Computed values

| crystal | space group | system | functional | remark | result |
|---|---|---|---|---|---|
| rhombohedral Ti6GaN | R-3 | - | PBEsol | - | formation energy from the elements -0.67 eV per atom |
| monoclinic ordered Zn1.5Hg0.5GeTe4 | C2 | - | PET-OMAD-S (machine-learned potential) | - | volume 29.7 Å³/atom |
| rhombohedral ordered In0.4Al0.6P(11-20) surface | R3m | 6.0 Å thick | r²SCAN | - | VBM depth below vacuum 5.69 eV |
| orthorhombic La2PtCuGe4(010) surface | Amm2 | 8.7 Å thick | PBEsol | - | DOS within ~0.2 eV of EF 0.524 states/eV per atom |
| monoclinic KInP | C2/m | neutral Li interstitial, pure-element reservoirs, 36-atom supercell | r²SCAN+D4 | doubtful: it includes the strain energy of another functional's geometry | defect formation enthalpy ΔHf 0.82 eV |
| trigonal PtSeTe(11-20) surface | P3m1 | 3.9 Å thick | PBEsol | - | mean nearest-neighbor separation 2.504 Å; extent of the slab's atomic coordinates along the surface normal 2.701 Å; minimum distance between any two atoms 2.504 Å |
| monoclinic ordered Mo2As2.5P0.5 | Cm | - | HSE06 | - | DOS within ~0.4 eV of EF 0.261 states/eV per atom; ΔE_mix vs. C2/m Mo2P3 and C2/m Mo2As3 -3.881 meV per atom |
| orthorhombic Sr2CaNAs | Imma | S dopant on an As site, sublattice concentration 1/6 | r²SCAN+D3(BJ) | - | calculated widest band gap in the vicinity of the Fermi level 0.797 eV; calculated energy of the lowest unoccupied state relative to the highest occupied state 0.000 eV |
| tetragonal RbKCaH4(100) surface | I4mm | 4.4 Å thick | HSE06 | - | calculated energy gap 4.15 eV |
| orthorhombic La3Ni3Ge2(010) surface | Cmcm | 10.3 Å thick | HSE06 | - | WF 2.30 eV |
| rhombohedral Rh2NiAl4(10-11) surface | R-3m | 14.1 Å thick | r²SCAN+rVV10 | - | surface energy 2.32 J m-2 |
| monoclinic BaCu4P2 | C2/m | Se dopant on a P site, sublattice concentration 1/10 | r²SCAN | - | substitutional energy -0.36 eV |
| rhombohedral Ru2Co2NiAl5(11-20) surface | R-3m | 6.1 Å thick | PBEsol | - | mean nearest-neighbor separation 2.456 Å; extent of the slab's atomic coordinates along the surface normal 4.255 Å; minimum distance between any two atoms 2.402 Å |
| LaRuIrP2 | P4/nmm | - | HSE06 | - | DOS within ~0.2 eV of EF 0.249 states/eV per atom |
| cubic BaNbO3 | - | Yb dopant on a Ba site, sublattice concentration 1/8 | PET-OMat-S (machine-learned potential) | - | substitutional energy 1.55 eV |
| Ti5S4 | I4/m | - | PET-OMat-S (machine-learned potential) | without LO-TO splitting | highest optical phonon frequency at Γ 365 1/cm |